Calculated properties

We ran r²SCAN on AlIrNiZr [F-43m, #216] and found that its D(E) averaged from about 0.4 eV below to about 0.4 eV above E_F is 0.639 states/eV per atom.
We ran LDA on AgAuIr2Ti8 [I4/mmm, #139] and found that its D(E) averaged from about 0.4 eV below to about 0.4 eV above E_F is 0.639 states/eV per atom.
We ran r²SCAN on Co4Ge4VW3 [Pm, #6] and found that its D(E) averaged from about 0.4 eV below to about 0.4 eV above E_F is 0.661 states/eV per atom and its mixing energy relative to VCoGe and WCoGe in the Pnma structure is -8.122 meV/atom.
We ran LDA on a substitutional tantalum impurity at the niobium site (TaNb) in Mo7Nb [R-3m, #166] (substituted fraction x = 1/4) and found that its D(E) averaged from about 0.4 eV below to about 0.4 eV above E_F is 0.568 states/eV per atom.
We ran GGA-PBEsol on a neutral Ta vacancy (site 2 of 5) in Ta5VC3 [P3m1] (36-atom cell) and found that its D(E) averaged from about 0.4 eV below to about 0.4 eV above E_F is 0.426 states/eV per atom.
We ran HSE12s on a substitutional indium impurity at the gold site (InAu) (next to 10 Au and 2 Sn) in zeta′-Au5Sn (substituted fraction x = 1/20) (remark: doubtful) and found that its D(E) averaged from about 0.4 eV below to about 0.4 eV above E_F is 0.204 states/eV per atom.
We ran rev-vdW-DF2 on GeRhZr4 [I422, #97] and found that its D(E) averaged from about 0.4 eV below to about 0.4 eV above E_F is 1.012 states/eV per atom.
When a neutral vacant carbon site (VC) (next to 4 Si) in CSi4Sn [Cm, #8] (36-site supercell) is calculated with HSE, the D(E) averaged from about 0.4 eV below to about 0.4 eV above E_F is 0.142 states/eV per atom.